formula; symmetry; case; method; H···N distance to the nearest acceptor that the N–H bond points toward [Å]; donor–acceptor distance d(N···N) for the closest acceptor faced by N–H [Å]; ∠N–H···N (nearest acceptor faced by N–H) [degrees]
β-N₄Si₃; P6₃/m; complex of a Si-site vacancy and an interstitial H atom, charge -3, Cs symmetry, atom: the defect's H, with 1 N as neighbours; DFT-r2SCAN; 2.2; 2.9; 125
AlN; -; interstitial H atom, charge +1, C3v symmetry, atom: the defect's H, with 1 N as neighbours; DFT-r2SCAN; 2.56; 3.35; 135